Simulation summary

According to HSE06 on r2SCAN geometries, an O atom (bonded to 1 Ga and 2 Zn at 1.82 to 1.98 Å) in a-InGaZnO₄ at a low density of 5.53 g/cm³ (quenched, defect-free, sample ID 7) (remark: such values missed their lab check; a learned potential made the glass) has a ¹⁷O quadrupole coupling C_Q (eQV_zz/h) of 5.77 MHz.